Simulation summary

crystal, symmetry, system, method, calculated bandgap energy [eV]
Al3In2As3Sb2, "Imm2, No. 44", (001) in-plane biaxial strain of +0.5%, DFT-r2SCAN, 0.8
NaAgTa2N4, P1, at 4 GPa, DFT-HSE06, 2.5
MnFe2Si, Fm-3m, +2% biaxial strain in the (001) plane, DFT-PBEsol, 0.0
platinum vanadium germanide PtV2Ge4, "R-3m, No. 166", lattice parameters set to PtNi2Ge4 values, HISS, 0.0